1. hydroxylated (0001) surface of α-Al₂O₃ with a bridging OH density of 15.3 nm⁻², Al atom (in C2H6AlO3; bonded to 2 C and O, and to 2 O of the surface) of the adsorbed product of the step O-AlMe2* + O3 → O-AlMe(CH2-OOOH)* (earlier: AlMe3 monomer binds at O-H and loses Me as CH4), θ = 0.73 nm⁻²: HSE06 ΔSCF on r2SCAN+rVV10 geometries (remark: not checked against measurements; the product may have lower forms) core-level Al 2p3/2 binding-energy shift (relative to Al bonded to 3 C in gaseous AlMe3) -2.08 eV